- trigonal SnS2 (0001)/cubic CsHgF3 (100) interface: r²SCAN+rVV10 W_sep 0.381 J/m², shortest interfacial contact distance 2.69 Å, interfacial dipole -0.586 eV